Computed values

| formula | space group | case | theory | remark | result |
|---|---|---|---|---|---|
| Ta2N | P-31m | Ge substituting for Ta, 16.7% Ge | LDA | - | electronic DOS in a window of about ±0.4 eV centered on the Fermi energy 0.373 states/eV per atom |
| B2CaLaNi6Pt2 | P6/mmm | V_Ni^×, simulation box of 36 atoms | HSE06 | - | electronic DOS in a window of about ±0.4 eV centered on the Fermi energy 0.240 states/eV per atom |
| Pt | Fm-3m | Nb_Pt, x_Nb = 12.5% | HSE06 | - | electronic DOS in a window of about ±0.4 eV centered on the Fermi energy 0.697 states/eV per atom |
| CaLaCo4 intermetallic | F-43m | La_Ca^×, simulation box of 24 atoms | MVS | - | electronic DOS in a window of about ±0.4 eV centered on the Fermi energy 1.124 states/eV per atom; spin polarization near the Fermi level -62.89 %; cell spin magnetic moment 18.96 μ_B; max. atomic spin moment ms 1.693 μ_B |
| Au2Cu3InSn6 intermetallic | Cm | - | r²SCAN | - | electronic DOS in a window of about ±0.4 eV centered on the Fermi energy 0.339 states/eV per atom |
| Mn2CoB2 | Cmmm | Al substituting for Co, 1 in 6 | r²SCAN | - | electronic DOS in a window of about ±0.4 eV centered on the Fermi energy 0.364 states/eV per atom; spin polarization near the Fermi level 28.80 %; cell spin magnetic moment 40.57 μ_B; max. atomic spin moment ms 2.907 μ_B |
| TaNbRu2 intermetallic | P4/mmm | - | optPBE-vdW | - | electronic DOS in a window of about ±0.4 eV centered on the Fermi energy 1.100 states/eV per atom; excess enthalpy over a mechanical mixture of P4/mmm TaRu and P4/mmm NbRu 0.037 meV/atom |
| Cu3Ga9In2La6Zn10 | P2 | long dopant–dopant distance | LDA | doubtful: the average over energy may be far from the value at the Fermi level itself, and can even change the other way | electronic DOS in a window of about ±0.4 eV centered on the Fermi energy 0.389 states/eV per atom |